Compound	Space group	Case	Functional	Result
WMo3Se2Te6	Cm	neutral Se-on-Te antisite (site 4 of 6), 24-atom cell	rVV10	calculated largest eigenvalue gap in the neighborhood of the Fermi level 0.488 eV; calculated energy gap between occupied and unoccupied states 0.488 eV
BaBiS2F	P4/nmm, No. 129	-	HISS+SOC	calculated minimum direct band gap 0.944 eV; harmonic mean of the directional hole effective masses 0.286 m₀